Within DFT (PBEsol), MgCdZnSe$_{3}$ in P3m1, No. 156 is found to have a volume per atom of 26 Å^3/atom.
AgH$_{4}$InO$_{4}$ in P2/m, No. 10 was studied in PBE+D3(BJ), where its density equals 4.742 g/cc, its average nearest-neighbour interatomic distance equals 1.240 Å, its a equals 4.568 Å, its unit-cell parameter b equals 3.455 Å, its lattice constant c equals 6.449 Å and its angle β between the conventional lattice vectors a and c equals 90.39 deg.